* TiN(100) on an InN(11-20) substrate: r2SCAN+rVV10 (remark: this method failed a lab check: work of separation) work of separation 2.12 J/m²
* R-3c LaAlO3(10-14) on F-43m SiGe(110): r2SCAN+rVV10 with HSE06 band edges valence offset (film less substrate) -4.79 eV, conduction offset (film less substrate) -0.55 eV